CaCr2(P2O7)2 (P1) by r2SCAN+U → field gradient Vzz (Ca) 2.83 ×10²¹ V/m², field gradient's asymmetry (Ca) 0.98, quadrupole coupling size (Ca) 2.79 MHz, highest NQR line (Ca) 0.537 MHz
Np2Sb (P6_3/mmc) by r2SCAN → field gradient Vzz (Sb) -19.7 ×10²¹ V/m², field gradient's asymmetry (Sb) 0.00, quadrupole coupling size (Sb) 259 MHz, highest NQR line (Sb) 77.8 MHz
Rb2PbCe2S6 (C2/m) by r2SCAN+rVV10 → field gradient Vzz (Rb) -4.46 ×10²¹ V/m², field gradient's asymmetry (Rb) 0.47, quadrupole coupling size (Rb) 14.4 MHz, highest NQR line (Rb) 7.46 MHz, field gradient Vzz (Pb) -5.12 ×10²¹ V/m², field gradient's asymmetry (Pb) 0.88
Rb2KNpO5 (Immm) by r2SCAN → field gradient Vzz (Rb) -8.11 ×10²¹ V/m², field gradient's asymmetry (Rb) 0.07, quadrupole coupling size (Rb) 26.2 MHz, highest NQR line (Rb) 13.1 MHz, field gradient Vzz (K) 2.75 ×10²¹ V/m², field gradient's asymmetry (K) 0.02